Calculated properties

the gas-phase dissociative electron attachment e⁻ + WO → W + O⁻ by PBE0-D3(BJ)//ωB97X-D3(BJ) (remark: not checked against measurements; includes a large, rough spin-orbit shift; a ground state's spin is unsure) -> thermodynamic threshold (T = 0 K) 5.44 eV
the gas-phase dissociative ionization e⁻ + Zr(NMe2)(OH)3 → Zr(NMe2)(OH)2⁺ + OH + 2 e⁻ by r2SCAN-D4//ωB97X-D3(BJ) (remark: not checked against measurements) -> thermodynamic threshold (T = 0 K) 11.06 eV
gas-phase dissociative ionization e⁻ + TiCpH3 → TiH3 + Cp⁺ + 2 e⁻ by PBE0-D3(BJ)//ωB97X-D3(BJ) (remark: not checked against measurements) -> thermodynamic threshold (T = 0 K) 12.12 eV
gas-phase electron-impact dissociative ionization BBr + e⁻ → Br⁺ + B + 2e⁻ by r2SCAN-D4//ωB97X-D3(BJ) (remark: not checked against measurements) -> thermodynamic threshold (T = 0 K) 16.26 eV
electron-impact ion-pair formation from gas-phase SiH2Cl2 giving SiHCl2⁺ and H⁻ by ωB97M-V//ωB97X-D3(BJ) (remark: not checked against measurements) -> thermodynamic threshold (T = 0 K) 10.83 eV
dissociative electron attachment to gas-phase ReO3Br yielding Br⁻ and ReO3 by ωB97M-V//ωB97X-D3(BJ) (remark: not checked against measurements) -> thermodynamic threshold (T = 0 K) 0.17 eV
the gas-phase dissociative electron attachment e⁻ + Hhfac → CF3C(OH)CHCO⁻ (rearranged) + CF3, parent molecule: hexafluoroacetylacetone (enol) by ωB97M-V//ωB97X-D3(BJ) (remark: not checked against measurements) -> thermodynamic threshold (T = 0 K) 0.27 eV
dissociative electron attachment to gas-phase SbOBr2 yielding Br⁻ and SbOBr by B2GP-PLYP-D3(BJ)//ωB97X-D3(BJ) (remark: not checked against measurements) -> thermodynamic threshold (T = 0 K) -2.26 eV
the gas-phase dissociative electron attachment e⁻ + Ni(MeCp)(OH) → Ni(MeCp)⁻ + OH by B2GP-PLYP-D3(BJ)//ωB97X-D3(BJ) (remark: not checked against measurements; a ground state's spin is unsure) -> thermodynamic threshold (T = 0 K) 2.87 eV
gas-phase dissociative ionization e⁻ + AlH(OiPr) → Al(OiPr) + H⁺ + 2 e⁻ by CCSD(T)//ωB97X-D3(BJ) (remark: not checked against measurements) -> thermodynamic threshold (T = 0 K) 15.02 eV
HfH⁺ formation from gas-phase HfH2 (e⁻ + HfH2 → HfH⁺ + H + 2e⁻) by CCSD(T)//ωB97X-D3(BJ) (remark: not checked against measurements) -> thermodynamic threshold (T = 0 K) 9.69 eV
gas-phase electron-impact dissociative ionization BH2(AsH3) + e⁻ → H⁺ + BH(AsH3) + 2e⁻ by ωB97M-V//ωB97X-D3(BJ) (remark: not checked against measurements; a ground state's spin is unsure; a species has a lower, rearranged form; the neutral has a lower form) -> thermodynamic threshold (T = 0 K) 17.78 eV
gas-phase ion-pair formation e⁻ + BHMe2 → BHMe⁺ + CH3⁻ + e⁻ by ωB97M-V//ωB97X-D3(BJ) (remark: not checked against measurements) -> thermodynamic threshold (T = 0 K) 11.31 eV
gas-phase ion-pair formation e⁻ + CF3C≡CH → CF3⁺ + C2H⁻ + e⁻, parent molecule: 3,3,3-trifluoropropyne by ωB97M-V//ωB97X-D3(BJ) (remark: not checked against measurements) -> thermodynamic threshold (T = 0 K) 11.28 eV
gas-phase dissociative electron attachment e⁻ + In(iPr)3 → In(iPr)2 + iPr⁻ by B2GP-PLYP-D3(BJ)//ωB97X-D3(BJ) (remark: not checked against measurements) -> thermodynamic threshold (T = 0 K) 2.53 eV
the gas-phase ion-pair formation e⁻ + GaMe2(GeH3) → GaMe2⁺ + GeH3⁻ + e⁻ by B2GP-PLYP-D3(BJ)//ωB97X-D3(BJ) (remark: not checked against measurements) -> thermodynamic threshold (T = 0 K) 7.29 eV
gas-phase ion-pair formation e⁻ + RuMeCl → RuMe⁺ + Cl⁻ + e⁻ by r2SCAN-D4//ωB97X-D3(BJ) (remark: not checked against measurements; a ground state's spin is unsure) -> thermodynamic threshold (T = 0 K) 7.71 eV
gas-phase DEA channel Mo(CO)4(PF3) + e⁻ → Mo(CO)3(PF3)⁻ + CO by ωB97M-V//ωB97X-D3(BJ) (remark: not checked against measurements) -> thermodynamic threshold (T = 0 K) -0.19 eV
gas-phase dissociative electron attachment e⁻ + VO(OiPr) → VO + OiPr⁻ by PBE0-D3(BJ)//ωB97X-D3(BJ) (remark: not checked against measurements) -> thermodynamic threshold (T = 0 K) 2.17 eV
the gas-phase dissociative ionization e⁻ + SeMe2 → SeMe⁺ + CH3 + 2 e⁻ by B2GP-PLYP-D3(BJ)//ωB97X-D3(BJ) (remark: not checked against measurements) -> thermodynamic threshold (T = 0 K) 11.36 eV
RuH⁺ formation from gas-phase Ru(O)H (e⁻ + Ru(O)H → RuH⁺ + O + 2e⁻) by CCSD(T)//ωB97X-D3(BJ) (remark: not checked against measurements; a large triples correction; a ground state's spin is unsure) -> thermodynamic threshold (T = 0 K) 13.14 eV
gas-phase dissociative electron attachment e⁻ + Si(allyl)Cl3 → Si(allyl)Cl2⁻ (rearranged) + Cl by PBE0-D3(BJ)//ωB97X-D3(BJ) (remark: not checked against measurements) -> thermodynamic threshold (T = 0 K) 2.42 eV
gas-phase dissociative ionization e⁻ + GaHMeCl → GaHMe⁺ + Cl + 2 e⁻ by CCSD(T)//ωB97X-D3(BJ) (remark: not checked against measurements) -> thermodynamic threshold (T = 0 K) 11.09 eV
gas-phase dissociative ionization e⁻ + SiI(NMe2)3 → SiI(NMe2)2 + NMe2⁺ + 2 e⁻ by PBE0-D3(BJ)//ωB97X-D3(BJ) (remark: not checked against measurements; a ground state's spin is unsure; the ion is taken intact, though it has a lower isomer) -> thermodynamic threshold (T = 0 K) 12.56 eV
gas-phase dissociative ionization e⁻ + In(C5Me5)Me → InMe⁺ + C5Me5 + 2 e⁻ by ωB97M-V//ωB97X-D3(BJ) (remark: not checked against measurements) -> thermodynamic threshold (T = 0 K) 8.34 eV
electron-attachment-induced fragmentation of vapor-phase MoBr4 into MoBr3⁻ and neutral Br by B2GP-PLYP-D3(BJ)//ωB97X-D3(BJ) (remark: not checked against measurements) -> thermodynamic threshold (T = 0 K) 0.48 eV
WH4⁺ formation from gas-phase WH5 (e⁻ + WH5 → WH4⁺ + H + 2e⁻) by B2GP-PLYP-D3(BJ)//ωB97X-D3(BJ) (remark: not checked against measurements) -> thermodynamic threshold (T = 0 K) 11.17 eV
the gas-phase ion-pair formation e⁻ + Ru(O)H → RuO⁺ + H⁻ + e⁻ by PBE0-D3(BJ)//ωB97X-D3(BJ) (remark: not checked against measurements; a ground state's spin is unsure) -> thermodynamic threshold (T = 0 K) 10.90 eV
electron-attachment-induced fragmentation of vapor-phase SiH3(NC4H8) into SiH2(NC4H8)⁻ and neutral H, ligand: pyrrolidino by CCSD(T)//ωB97X-D3(BJ) (remark: not checked against measurements) -> thermodynamic threshold (T = 0 K) 2.62 eV
gas-phase dissociative ionization e⁻ + HfCl2(OEt) → HfCl2⁺ + OEt + 2 e⁻ by CCSD(T)//ωB97X-D3(BJ) (remark: not checked against measurements; a structure keeps a stray imaginary mode) -> thermodynamic threshold (T = 0 K) 12.90 eV
gas-phase dissociative electron attachment e⁻ + Si(CH2tBu)Cl3 → SiCl3⁻ + CH2tBu by PBE0-D3(BJ)//ωB97X-D3(BJ) (remark: not checked against measurements) -> thermodynamic threshold (T = 0 K) 0.90 eV
the gas-phase dissociative ionization e⁻ + MnO(OH) → Mn(OH) + O⁺ + 2 e⁻ by B2GP-PLYP-D3(BJ)//ωB97X-D3(BJ) (remark: not checked against measurements) -> thermodynamic threshold (T = 0 K) 17.53 eV